DFT results

Crystal  Case  Method  Remark  Enthalpy change from the free reactants at 298 K [kJ/mol]
an intermediate of the gas-phase ligand exchange Ni(tmeda)Cl2 + BH3 → NiH(tmeda)Cl + BH2Cl  triplet, with both the old and the new bonds; tmeda: tetramethylethylenediamine  ωB97M-V//ωB97X-D3(BJ) (ωB97X-V for some structures)  not checked against measurements  -86.9